Computed values

[r2SCAN] B6C4Hf3Ta2W2 (P-6m2): energy of formation = -0.63 eV/atom
[r2SCAN] Al12CaCo10Li6Na (P4mm): energy of formation = -0.34 eV/atom
[r2SCAN] Ni3P12Si (R-3): energy of formation = -0.25 eV/atom
[r2SCAN] AgBiS2 (silver bismuth sulfide) (P3m1): energy of formation = -0.31 eV/atom; vs experiment: AgBiS2 (phase not stated): formation enthalpy -118.6 kJ/mol (298 K, EMF)
[r2SCAN] Dy3ThV4O12 (P21/m): energy of formation = -3.33 eV/atom
[r2SCAN] vanadium iron boride VFe3B4 (Pmmn): energy of formation = -0.42 eV/atom
[r2SCAN] Sc4AsSe4 (I4/m): energy of formation = -1.81 eV/atom
[HSE06] AgF2LiSe2Sr2 (P-4m2): energy of formation = -2.40 eV/atom